Simulation summary

- Y6Bi5Te in C2/m, (010) surface, 13.2 Å film: HISS calculated band-gap energy 0.00 eV
- (10-10)-oriented MgPb₂Se₃ surface in P-3m1, 10.8 Å thick film: hybrid DFT (HSE06) surface energy 0.40 J/m^2
- (1 0 0)-oriented CoCrAs₂ surface in Pmn2₁, 6.9 Å thick film: HSEsol WF 4.92 eV
- Ta₂Pd₉Zn in P4/mmm, neutral Zn-on-Pd antisite (Zn_Pd) (site 2 of 4), 24-atom host supercell, chemical potentials taken from the elemental phases: BEEF-vdW (remark: doubtful: it includes the strain energy of another functional's geometry) formation energy 1.28 eV
- Ti₂W in P2₁/m: r²SCAN+SOC density of states within about 0.2 eV of the Fermi energy 1.308 states/eV per atom
- ordered BaIn₂Ge₀.₅Sn₁.₅ in P-4m2, neutral In-on-Sn antisite (In_Sn) (5-fold site), 30-atom host supercell, chemical potentials taken from the elemental phases: hybrid DFT (HSE06) (remark: doubtful: it includes the strain energy of another functional's geometry) formation energy -0.12 eV
- ordered InSe₀.₇₅S₀.₂₅ in Imm2, substitutional Sb impurity at the Se site (Sb_Se) (site 1 of 3), 1/12 substitution: rVV10 (remark: doubtful) total magnetization of the cell 0.145 μB, maximum spin magnetic moment on a single atom 0.037 μB
- Zr₃SSe₅ in P3m1, neutral vacancy on the S sublattice (V_S), 36-atom simulation cell: DD-RSH-CAM (remark: doubtful: the moment doesn't fit the electron count, so bands are partly filled on this k-mesh) calculated width of the largest electronic gap close to EF 0.241 eV, calculated occupied-unoccupied gap 0.000 eV, total magnetization of the cell 1.5 μB, maximum spin magnetic moment on a single atom 0.191 μB
- Zr5NbCN5 in P4/mmm, Ta substituting for Nb, 1 in 4: DFT (PBEsol) substitutional energy 0.21 eV
- Ba2Pd6GeAs in R-3m, neutral B interstitial, 30-atom cell, from the pure elements: vdW-DF2 (remark: doubtful: it includes the strain energy of another functional's geometry) formation energy 2.16 eV
- Sr₂Cu₂Zn in C2/m, substitutional Au impurity at the Cu site (Au_Cu), 1/14 substitution: DFT (r2SCAN) substitutional energy -1.37 eV
- VNiGe in Pnma, (010) surface, 7.2 Å film: hybrid DFT (HSE06) calculated band-gap energy 0.00 eV
- ordered Hg₀.₆Zn₀.₄Se₀.₄Te₀.₆ in Cm, neutral vacancy on the Zn sublattice (V_Zn) (next to 2 Se and 2 Te), 30-atom host supercell, chemical potentials taken from the elemental phases: MACE-MPA-0 (machine-learned potential) formation energy 1.19 eV
- ordered Ga₀.₃₇₅Al₀.₆₂₅P₀.₇₅As₀.₂₅ in Pm, neutral As-on-P antisite (As_P) (site 1 of 6), 32-atom host supercell, chemical potentials taken from the elemental phases: mBEEF (remark: doubtful: it includes the strain energy of another functional's geometry) formation energy 0.21 eV
- MgAgCuIn in F-43m, substitutional Ga impurity at the In site (Ga_In), 1/8 substitution: DFT (r2SCAN) density of states within about 0.4 eV of the Fermi energy 0.215 states/eV per atom
- AgSn2 in I4/mmm: DFT (LDA) density of states within about 0.4 eV of the Fermi energy 0.393 states/eV per atom
- ordered In₀.₅Al₀.₅As₀.₂₅Sb₀.₇₅ in Pm, neutral vacancy on the In sublattice (V_In) (next to 4 Sb), 32-atom simulation cell: DFT (PBEsol) (remark: doubtful) total magnetization of the cell 0.406 μB, maximum spin magnetic moment on a single atom 0.052 μB
- MnFeCo2 in I-4m2: MEAM (force field) elastic stiffness constant C44 91.59 GPa, Poisson's ratio from the Hill-averaged bulk and shear moduli 0.347
- Ta₃GeSi₅, (001) slab, ~13 Å thick ({0001} of the parent hexagonal lattice), outermost Si replaced by Pt: WC density of states within about 0.2 eV of the Fermi energy 0.538 states/eV per atom
- WTiSn2S8 in C2/m: DFT (PBEsol) density of states within about 0.4 eV of the Fermi energy 0.422 states/eV per atom
- (11-20)-oriented Ti₂NAs surface in R3m, 6.3 Å thick film: DFT (LDA) (remark: doubtful: it includes the strain energy of another functional's geometry) surface energy 2.29 J/m^2
- vanadium(III) oxide (V₂O₃) in R-3, (11-20)-oriented surface, 9.5 Å thick film: DFT (r2SCAN) (remark: doubtful) WF 4.13 eV [experiment: V2O3 (R-3c): work function 4.9 eV (photoemission spectroscopy)]
- RbNa₂AuO₂ in Pnnm, substitutional Pb impurity at the Na site (Pb_Na), 1/16 substitution: DFT (r2SCAN) total magnetization of the cell 1 μB, maximum spin magnetic moment on a single atom 0.120 μB
- Ti₈NiIrCo₂ in I4/mmm: DFT (r2SCAN) net magnetic moment μ 0.11 μ_B/atom
- ZrTi₂SnS₈ in P3m1, neutral vacancy on the Ti sublattice (V_Ti) (site 2 of 2), 36-atom host supercell, chemical potentials taken from the elemental phases: r²SCAN+D3(BJ) formation energy 5.45 eV
- ordered Zr₀.₅Ti₀.₅MoSi₂ in Pmm2: BEEF-vdW density of states within about 0.4 eV of the Fermi energy 0.679 states/eV per atom
- HfTa₂MoC₃ in R3m, substitutional Ti impurity at the Ta site (Ti_Ta) (site 1 of 2), 1/8 substitution: DFT (r2SCAN) lattice parameter a 3.114 Å, lattice parameter c 30.79 Å, doped-site bond distance d_avg, averaged over the 3 nearest neighbours 2.138 Å, change in average atomic volume -0.393 %
- PtNi₆AgAl₈ in Cmmm, neutral vacancy on the Ni sublattice (V_Ni) (site 1 of 3), 32-atom simulation cell: DFT (r2SCAN) average outward breathing displacement of the defect's nearest neighbours -0.067 Å, max. displacement of host atoms 0.188 Å
- cubic CaSiO3 perovskite in Pm-3m, Pd substituting for Ca, 25% Pd: DFT (PBEsol) (remark: doubtful: the cells may differ in a second way, such as a distortion that only some of them made, so their differences needn't come from the stated change) calculated width of the largest electronic gap close to EF 2.409 eV, calculated occupied-unoccupied gap 0.763 eV
- ordered NbTe₀.₂₅Se₀.₇₅S in Pm: rVV10 formation energy per atom -0.92 eV atom⁻¹
- ordered Hf₀.₅Zr₀.₅Sb₀.₅As₀.₅ in P6₃mc, substitutional Ta impurity at the Zr site (Ta_Zr), 1/8 substitution: DFT (LDA) (remark: doubtful: it includes the strain energy of another functional's geometry) substitutional energy 1.96 eV
- Zr2N2Te in P-3m1, neutral Te-on-Zr antisite, 30-atom cell, from the pure elements: SCAN+rVV10 (remark: doubtful: it includes the strain energy of another functional's geometry) formation energy 6.69 eV